Computed values

MACE-MPA-0 (machine-learned potential) run on InNb₆Sn (Pm3̄) finished: polycrystalline P-wave velocity = 4.871 km s⁻¹, S-wave velocity of the polycrystalline material = 2.679 km s⁻¹, θ_D from the mean sound velocity = 333.0 K